Calculated properties

| crystal | space group | functional | reflectance (450 nm) [%] | reflectance (550 nm) [%] | reflectance (633 nm) [%] | reflectance (650 nm) [%] |
|---|---|---|---|---|---|---|
| V₁₆SiC₄ | No. 12 | r2SCAN | 56 | 56 | 58 | 58 |
| CaB₂C₂ | No. 127 | r2SCAN | 24 | 27 | 29 | 30 |
| SrPd₂Al | No. 194 | r2SCAN | 39 | 50 | 64 | 66 |
| MgNi₆Si₄ | No. 187 | r2SCAN | 51 | 51 | 46 | 47 |